Computed values

Within r2SCAN+rVV10, CsLiAs (space group #12) is found to have an average volume of cesium atoms by Bader partitioning of 39.9 Å3, an average volume of lithium atoms by Bader partitioning of 3.8 Å3 and an average volume of arsenic atoms by Bader partitioning of 42.7 Å3.

LaCu9Zn3 (space group C2/m) was studied in r2SCAN, where its average volume of lanthanum atoms by Bader partitioning equals 20.3 Å3, its average volume of copper atoms by Bader partitioning equals 13.6 Å3 and its average volume of zinc atoms by Bader partitioning equals 12.9 Å3.

Pd₂SbTe₂ (space group #12) was studied in r2SCAN, where its average volume of palladium atoms by Bader partitioning equals 19.1 Å3, its average volume of antimony atoms by Bader partitioning equals 21.1 Å3 and its average volume of tellurium atoms by Bader partitioning equals 28.3 Å3.

KMoO₃(IO₃) (space group #14) was studied in r2SCAN, where its average volume of potassium atoms by Bader partitioning equals 20.4 Å3, its average volume of molybdenum atoms by Bader partitioning equals 9.1 Å3, its average volume of iodine atoms by Bader partitioning equals 15.3 Å3 and its average volume of oxygen atoms by Bader partitioning equals 15.9 Å3.

Ta₃RhIr₂ (space group #123) was studied in r2SCAN, where its average volume of tantalum atoms by Bader partitioning equals 13.1 Å3, its average volume of rhodium atoms by Bader partitioning equals 17.5 Å3 and its average volume of iridium atoms by Bader partitioning equals 18.8 Å3.

Within r2SCAN+U+rVV10, Cs₂PbMnBr₆ (space group #164) is found to have an average volume of cesium atoms by Bader partitioning of 41.1 Å3, an average volume of lead atoms by Bader partitioning of 24.5 Å3, an average volume of manganese atoms by Bader partitioning of 12.3 Å3 and an average volume of bromine atoms by Bader partitioning of 39.4 Å3.

Within r2SCAN, Ca₃Zn₃In (space group #12) is found to have an average volume of calcium atoms by Bader partitioning of 16.6 Å3, an average volume of zinc atoms by Bader partitioning of 32.2 Å3 and an average volume of indium atoms by Bader partitioning of 31.4 Å3.

Within r2SCAN, Mg₂MoO₄(SeO₃) (space group #4) is found to have an average volume of magnesium atoms by Bader partitioning of 5.0 Å3, an average volume of molybdenum atoms by Bader partitioning of 10.7 Å3, an average volume of selenium atoms by Bader partitioning of 15.1 Å3 and an average volume of oxygen atoms by Bader partitioning of 16.6 Å3.